Calculations on calcium dicarbide-III with DFT-r2SCAN yield a relative change in cell parameter a (%) for a relative volume change of 1% of 0.28, a percentage b-axis strain at 1% volumetric strain of 0.40 and a % change in c per 1% change in cell volume of 0.32.
Calculations on FeNiAs [Pm] with DFT-r2SCAN yield a relative change in cell parameter a (%) for a relative volume change of 1% of 0.30, a percentage b-axis strain at 1% volumetric strain of 0.34 and a % change in c per 1% change in cell volume of 0.33.
With DFT-r2SCAN, we obtain for ZrCo2Si2 [I4/mmm] a relative change in cell parameter a (%) for a relative volume change of 1% of 0.34 and a % change in c per 1% change in cell volume of 0.32.
With DFT-r2SCAN, we obtain for thortveitite-type indium digermanate [C2/m] a relative change in cell parameter a (%) for a relative volume change of 1% of 0.25, a percentage b-axis strain at 1% volumetric strain of 0.49 and a % change in c per 1% change in cell volume of 0.31.